Computed values

[DFT (PBEsol)] tungsten cluster (n = 5) on a bare TiN(111) substrate with an titanium-terminated surface, putative global minimum, unreacted with the surface (remark: the same calculation in r2SCAN+rVV10 missed its lab check; includes a change of the slab's own moment; the program warned about an electronic state; the slab's magnetism may be an artefact): energy released per atom when isolated adatoms aggregate into the cluster (positive if exothermic) = 1.32 eV, energy required to detach a single atom from the cluster onto the bare surface as an isolated adatom = 1.37 eV
[RPBE] molybdenum cluster (n = 4) on a bare TiC(100) substrate, putative global minimum, unreacted with the surface (remark: the same calculation in r2SCAN+rVV10 missed its lab check): energy released per atom when isolated adatoms aggregate into the cluster (positive if exothermic) = 1.14 eV, E/atom above the bulk metal = 1.36 eV, binding energy per atom relative to free atoms (positive = bound) = 4.29 eV, E_frag (2 + 2 atoms, fragments adsorbed) = 2.76 eV